Calculated properties

| crystal | symmetry | method | remark | ΔE_mix vs. R3 Bi3AlO6 and R3 Ga3AlO6 [meV/atom] |
|---|---|---|---|---|
| Ga3Bi3Al2O12 | R3 | r²SCAN | doubtful: it includes the strain energy of another functional's geometry | 38.16 |
| GaBi2AlO6 | R3 | GGA-PBE | doubtful: the cell and its end members may not have kept one structure | -45.76 |